Crystal; System; Functional; Remark; Result
α-cristobalite SiO2 (101) with silanol number αOH = 4.9 nm⁻² (single silanols); "C atom (in a molecule with no bond to the surface; bonded to 3 H and N) of intact adsorbed HNEtMe, surface coverage 0.61 nm⁻²"; r²SCAN+rVV10; at best metastable, as a reacted form is lower; "C-H bond distance 1.09 Å; C-N bond distance 1.47 Å; height h above the top non-H atom of the adsorbate-free slab 2.6 Å"
(-111) face of monoclinic-phase HfO2 hydroxylated to 2.3 terminal and 2.3 bridging OH nm⁻² with 2.3 coadsorbed H2O nm⁻²; "C atom (in C12H33HfN4; bonded to 2 H, N and C; one of 4 alike) of reacted Hf(NEtMe)4 (turned into C12H33HfN4 (with H from the slab, on Hf and O)), surface coverage 0.76 nm⁻²"; r²SCAN+rVV10; other products may be lower; "C-H bond distance 1.10 Å; C-N bond distance 1.47 Å; d(C–C) 1.52 Å; height h above the top non-H atom of the adsorbate-free slab 4.4 Å"
amorphous Ta2O5 surface with OH at an areal density of 4.7 nm⁻²; C atom (bonded to 3 H and O) of intact adsorbed MeOH, surface coverage 0.79 nm⁻²; r²SCAN+rVV10; "one small patch, and a learned potential made the glass; the surface is metastable, as it has a lower form"; "C-H bond distance 1.09 Å; C-O bond distance 1.45 Å; height h above the top non-H atom of the adsorbate-free slab -1.4 Å"
Si(111) with a full monolayer of OH in on-top sites; "C atom (in C2H6In; bonded to 3 H and In; one of 2 alike) of reacted InMe3 (split into C2H7InO (with OH from the slab, with no bond to the surface) and CH3 (on Si)), surface coverage 0.87 nm⁻²"; r²SCAN+rVV10; "an idealized termination; other products may be lower"; "C-H bond distance 1.09 Å; C-In bond distance 2.13 Å; height h above the top non-H atom of the adsorbate-free slab 3.1 Å"
bare 4H-polytype SiC(11-20); "C atom (bonded to H and 2 C, and to Si of the surface; one of 2 alike) of intact adsorbed aniline, surface coverage 0.93 nm⁻²"; r²SCAN+rVV10; -; "C-H bond distance 1.09 Å; shortest C–C bond 1.50 Å; longest C–C bond 1.57 Å; distance from adsorbate C to the bonded surface Si atom 1.91 Å; height h above the top non-H atom of the adsorbate-free slab 1.5 Å"
W(110) (clean surface); "C atom (bonded to 3 H and C; one of 4 alike) of intact adsorbed Hf(NEtMe)4, surface coverage 0.67 nm⁻²"; r²SCAN+rVV10; -; "C-H bond distance 1.09 Å; d(C–C) 1.53 Å; height h above the top non-H atom of the adsorbate-free slab 4.5 Å"
hydroxylated rutile SnO2(110), with 4.7 terminal OH and 4.7 bridging OH per nm²; "C atom (in CHO2; bonded to H and 2 O) of the adsorbed product of the step OH* + HCOOH → O2CH* + H2O, coverage 0.78 per nm²"; r²SCAN+rVV10; the product may have lower forms; "C-H bond distance 1.10 Å; minimum C–O bond length 1.23 Å; max. C-O bond distance 1.29 Å; height h above the top non-H atom of the adsorbate-free slab 1.1 Å"
clean β-Si3N4(0001) slab; "C atom (in C6H14NSi; bonded to H, N and 2 C; one of 2 alike) of reacted SiH3(NiPr2) (split into C6H14NSi (on N and Si), H (on Si) and 2 × H (on N)), surface coverage 0.67 nm⁻²"; r²SCAN+rVV10; "the surface is metastable, as it has a lower form; other products may be lower"; "C-H bond distance 1.09 Å; C-N bond distance 1.47 Å; shortest C–C bond 1.53 Å; longest C–C bond 1.54 Å; height h above the top non-H atom of the adsorbate-free slab 2.3 Å"
AlN(0001) with 3/4 ML of F (1 ML = one per top-layer Al atom); C atom (bonded to 3 H and Si) of intact adsorbed SiMe3Cl, surface coverage 1.00 nm⁻²; r²SCAN+rVV10; "the slab has an unscreened polarization field; at best metastable, as a reacted form is lower; a bond of the surface opens"; "C-H bond distance 1.09 Å; C-Si bond distance 1.84 Å; height h above the top non-H atom of the adsorbate-free slab 3.1 Å"
hydroxylated anatase TiO2(001), with 4.7 terminal OH per nm²; "C atom (bonded to 2 H and 2 C; one of 2 alike) of intact adsorbed trimethyl(pyrrolidino)silane, coverage 0.78 per nm²"; r²SCAN+rVV10; "the real surface's full reconstruction is left out; at best metastable, as a reacted form is lower"; "C-H bond distance 1.09 Å; shortest C–C bond 1.52 Å; longest C–C bond 1.53 Å; height h above the top non-H atom of the adsorbate-free slab 2.2 Å"
bare Cu(111); "C atom (in a molecule with no bond to the surface; bonded to 3 H and C; one of 3 alike) of intact adsorbed NEt3, coverage 1.14 per nm²"; r²SCAN+rVV10; -; "C-H bond distance 1.09 Å; d(C–C) 1.51 Å; height h above the top non-H atom of the adsorbate-free slab 3.5 Å"